Calculated properties

revPBE run on O8Si3Ti [P3, No. 143] finished: m_e* = 4.35 m_0